Calculated properties

α-quartz SiO2(10-10) with 7.6 vicinal silanols per nm², etch step (*O)3SiF + H2O(g) → (*O)2SiF(OH) + *OH (H2O breaking the Si-O back bond), 1.31 nm² supercell; HSE06-D3(BJ)//r²SCAN+rVV10 with a ωB97M-V cluster correction (remark: not checked against measurements); adsorption energy before reaction (negative if bound) -0.77 eV; reaction energy (from the separated reactants to the product) -0.21 eV